First-principles data

According to RPBE, zirconium oxide (Pca2$_{1}$) (polar orthorhombic, axes b < c < a, uniaxial tension along [001], other stresses relaxed) (remark: the same calculation in r2SCAN missed its lab check; the functionals may not fail in the same way; the crystal gives way abruptly) has an ideal strength in tension (first peak of the true stress vs. strain curve) of 12.1 GPa. According to r2SCAN ΔSCF, the nearest metal to an H on metal at interstitial H (charge -1) in amorphous In-Ga-Zn oxide (In:Ga:Zn = 1:3:2) (remark: not checked against measurements; a learned potential made the glass; without the cell's charged background, about 0.2 eV higher per unit of positive charge; some sites include a lasting rearrangement of the glass; most sites probably have a lower form) has a Ga 2p core-level shift (CLS) averaged over 12 Ga sites and referenced to the mean Ga binding energy in the defect-free film of -0.28 eV, a lowest Ga 2p binding energy shift among 12 Ga sites with respect to the Ga average in the defect-free film of -0.72 eV, a Ga 2p core-level binding energy shift relative to the Ga average in the defect-free film (maximum over 12 sites where the atom is Ga) of 0.09 eV, a ΔBE(Ga 2p) vs. the defect-free film's Ga mean, avg. of the 5 sites bonded to 3 O + 1 H of -0.27 eV, a ΔBE(Ga 2p) vs. the defect-free film's Ga mean, avg. of the 6 sites bonded to 4 O + 1 H of -0.29 eV and an In 3d core-level shift (CLS) averaged over 5 In sites and referenced to the mean In binding energy in the defect-free film of -0.12 eV. At the r2SCAN ΔSCF level, an O atom (of a hydroxyl; neighbours Ga at 1.86 Å (which has 4 O), Ga at 2.00 Å (5 O); H at 0.979 Å; 0.98 Å from the defect) at interstitial H (charge -1; as a hydroxyl; nearest metals Ga at 2.4 Å, Ga at 2.6 Å, Ga at 2.9 Å, Zn at 3.0 Å and Ga at 3.1 Å) in amorphous gallium zinc oxide with an atomic Ga:Zn ratio of 2:1 (remark: a learned potential made the glass; metals trap two of the electrons; without the cell's charged background, about 0.2 eV higher per unit of positive charge) shows a ΔE$_{B}$(O 1s) with respect to the pristine-film O average of 1.63 eV. According to r2SCAN+rVV10, β-Si$_{3}$N$_{4}$(0001) bearing 6.0 OH and 6.0 NH per nm², following the adsorption of 0.7 HF per nm² (in-plane supercell area: 1.50 nm2) (remark: the starting surface has a lower form) has a mean net atomic charge (Bader) of added F with 1 Si neighbors of -0.88 e and a mean F-Si bond length for added F bonded to 1 Si of 1.595 Å. At the HSE06 on r2SCAN geometries level, an O atom (bonded to 2 Ga and 1 Zn; 2.94 Å from the defect) at an O vacancy (charge +2; the missing O was bonded to 2 Ga and 1 Zn; nearest metals Zn at 2.5 Å, Ga at 2.9 Å, Ga at 2.9 Å, Zn at 2.9 Å and Ga at 3.1 Å) in amorphous gallium zinc oxide with an atomic Ga:Zn ratio of 1:1 (remark: such values missed their lab check; a learned potential made the glass; includes a lasting rearrangement of the glass) shows a C_Q(¹⁷O) of 6.47 MHz. According to PBEsol, cobalt metal (P6$_{3}$/mmc) (under (10-10)[0001] shear, all other stress components relaxed) has a change in volume when sheared to 10.9% strain of 0.7 %, a change in volume when sheared to 11.4% strain of 0.7 %, a change in volume when sheared to 12.2% strain of 0.8 % and a change in volume when sheared to 14% strain of 1.0 %. At the HSE06 ΔSCF level, an added F atom (bonded to 2 Si at 1.68 to 1.77 Å with an angle of 167°; 0.3 Å into the amorphous SiO2 from the interface) at a regular Si-Si bond with added F (charge +1; 0.2 Å into the amorphous SiO2 from the interface) in a stack of SiO$_{2}$/Si(001) interface (remark: atoms' shifts narrowly missed their lab check; one small model of the interface) shows a Si-VBM-referenced F 1s binding energy E$_{b}$ with single-line calibration to experiment of 688.65 eV. According to PBEsol, Ni3Al (Pm-3m) (L12 structure, in shear on (111) along [-1-12], other stresses relaxed) (remark: past the first instability in PBEsol) has a separation of the nickel–aluminum neighbours most extended by the load when sheared to 17.5% strain of 2.638 Å, a separation of the nickel–aluminum neighbours most extended by the load when sheared to 21% strain of 2.683 Å, a separation of the nickel–aluminum neighbours most extended by the load when sheared to 24.5% strain of 2.732 Å, a separation of the nickel–aluminum neighbours most extended by the load when sheared to 28% strain of 2.784 Å, a separation of the nickel–aluminum neighbours most extended by the load when sheared to 31.5% strain of 2.839 Å and a separation of the nickel–aluminum neighbours most extended by the load when sheared to 35% strain of 2.894 Å. According to r2SCAN on HSE06 geometries, the Ca$_\text{Al}$ defect in corundum (aluminium oxide) (charge 0, spin 1/2, about C1 symmetry, nucleus: O with 4 Al at 1.84 to 1.98 Å, 4.92 Å from the atom with the most spin) (remark: in a test radical the isotropic part was over 25% off the all-electron value) has an isotropic hyperfine parameter a for ¹⁷O of -4.33 MHz and a ¹⁷O dipolar hyperfine coupling T (A∥ = a$_{iso}$ + 2T) of -4.74 MHz. According to r2SCAN+rVV10, Ca/Sn co-substituted GaN in the layered hexagonal phase, kept flat, with cation-site fractions of 25% and 25%, respectively (σ = 0, single SQS configuration, Ga$_{24}$Ca$_{12}$Sn$_{12}$N$_{48}$) (remark: the same calculation in HSE06 missed its lab check) has a calculated energy gap (counting any defect levels) of 0.32 eV. According to HISS + transition-state theory with r2SCAN prefactors, an O vacancy in amorphous Ga-Zn oxide (Ga:Zn = 5:1) (remark: a learned potential made the glass; not checked against measurements) has a σ(E$_{a}$) of the defect diffusivity across samples, q = +2, T = 100–400 °C of 0.25 eV. At the r2SCAN + transition-state theory level, H interstitial in amorphous In-Ge-O (In:Ge = 5:1) (155-atom model no. 1) (remark: a learned potential made the glass; the activation energy is too high, to judge by measurements on In-Ga-Zn oxides) shows an effective activation energy of defect diffusion, charge state +1, 100 to 400 °C of 0.79 eV and a base-10 logarithm of the diffusivity prefactor D$_{0}$ in cm²/s in the +1 charge state, 100–400 °C of -2.5.